1. trigonal NbTiHfN3 [P3m1]: HSE06 density of states within about 0.2 eV of the Fermi level 0.324 states/eV per atom
2. rhombohedral Ga3InSr2O8 [R-3m]: r2SCAN+D3(BJ)-ATM static permittivity 11.8
3. SrRuGa [P4/nmm], (101) surface, 15.1 Å film: HSEsol (remark: doubtful: it includes the strain energy of another functional's geometry) surface energy 1.17 J/m²
4. hexagonal Ni5Pd(10-10) [P-62m], 11.3 Å film: PBEsol net moment 0.62 μB per atom